Computed values

[RPBE at r²SCAN's lattice] 4H-carborundum [P6_3mc], substitutional B on the Si site (B_Si), 4H polytype, charge -1, C3v symmetry, local vibrational mode: the 2nd highest of 3, 2-fold degenerate, in a phonon gap (remark: its lab check passed, but had no case like this): ω_harm = 693 cm⁻¹
[LC-ωPBE-D3(BJ)/SMD//B3LYP-D4 with no outer waters] aqueous conversion of [In(C3H4N2)(OH)(H2O)4]²⁺ (octahedral, singlet, ligand bound by 1 ring N, protonated at ring N) to [In(C3H4N2)(OH)(H2O)5]²⁺ (pentagonal bipyramidal, singlet, ligand bound by 1 ring N, protonated at ring N), balanced by liquid water; ligand, in any protonation state: pyrazole (remark: not checked against measurements): standard Gibbs free energy change at 25 °C = 23.8 kJ mol⁻¹
[r²SCAN with half a core hole] amorphous indium gallium zinc oxide with an atomic ratio of In:Ga:Zn = 5:1:3, O atom (neighbours Zn at 1.96 Å (which has 4 O), Zn at 2.02 Å (5 O), In at 2.13 Å (6 O), In at 2.16 Å (6 O)), defect-free quenched configuration #2, spectral broadening 1 eV, measured ZnO peak used as the energy calibration standard (remark: not checked against measurements; a learned potential made the glass): oxygen K-shell absorption cross-section σ at the spectrum's only peak = 1.21 Mb
[PBEsol ΔSCF on r²SCAN+rVV10 geometries] bare C54-TiSi2(001), Si atom (in H7NSi3; bonded to 2 H and N, and to Ti of the surface) of reacted trisilylamine (split into H8NSi3 (on Si and Ti) and H (on Si and Ti)), coverage 0.64 per nm² (remark: not checked against measurements; the thin slab distorts; the surface is metastable, as it has a lower form; other products may be lower): Si 2p3/2 XPS chemical shift vs. Si bonded to 3 H and N in the free SiH3(NSi2H6) molecule, corrected by adding the work function of the surface without the adsorbate = -3.31 eV
[HSE06 hybrid DFT] quartz (silicon(IV) oxide) [P3_221], C–Cu defect pair (C_Si–Cu_i), charge +2, spin 1/2, about C1 symmetry, nucleus: O with 1 Si at 1.61 Å and 1 Cu at 1.80 Å, 1.8 Å from the atom with the most spin: oxygen-17 hyperfine interaction tensor eigenvalue closest to zero = 7.16 MHz, intermediate-magnitude principal value of the ¹⁷O hyperfine tensor = 7.32 MHz, oxygen-17 hyperfine interaction tensor eigenvalue farthest from zero = -56.3 MHz, core contribution to the ¹⁷O Fermi contact term = 16.6 MHz
[r²SCAN+rVV10] beta-Si3N4 (0001) with 6.0 OH and 6.0 NH groups per nm², reaction O-H* + HfCpCl3 → O-HfCl3* + CpH (HfCpCl3 = trichloro(cyclopentadienyl)hafnium), lateral cell area: 1.50 nm² (remark: the slab has a lower form): QTAIM charge of the reacting O atom at the transition state = -1.48 e, QTAIM charge of the reacting H atom at the transition state = 0.36 e, QTAIM charge of the reacting Hf atom at the transition state = 2.45 e
[r²SCAN+rVV10] amorphous SiOCN with 11% H (modelled as Si40O40N18C10H14), reaction Si-O + H2 → Si-H + H-O of one molecule with one Si-O bond, at one 1.67 Å bond picked for a low transition state, with the attacked Si bonded to 3 O and 1 C, and the leaving O to 2 Si at an angle of 158° to the bond, at the transition state (remark: the glass is a bond-switching model; other bonds change too; the highest of 2 saddles): attacked-Si Bader charge = 3.05 e, QTAIM charge of the leaving O atom = -1.52 e, partial charge (Bader) on the attacking H of the molecule = -0.69 e, AIM charge on the hydrogen atom being transferred = 0.66 e
[r²SCAN + transition-state theory with r²SCAN vibrations] dizirconium silicide [I4/mcm], Si excess of 0.2 at.% (remark: this method missed its lab check on diffusion in compounds; a lower path may exist): Arrhenius activation energy of the basal-plane mass-transport diffusion coefficient of Si (not the tracer coefficient) at 300 °C = 3.65 eV, base-10 logarithm of the in-plane (basal) diffusion coefficient of Si for net transport rather than tracer motion, in cm²/s, at 100 °C = -51.1, base-10 logarithm of the in-plane (basal) diffusion coefficient of Si for net transport rather than tracer motion, in cm²/s, at 300 °C = -33.9, base-10 logarithm of the in-plane (basal) diffusion coefficient of Si for net transport rather than tracer motion, in cm²/s, at 400 °C = -29.1, D_0 of Si for net transport (not tracer), ⟂ c = 0.02 cm²/s, V_a of basal-plane D_Si (net-transport diffusivity, not tracer) = 0.28 atomic volumes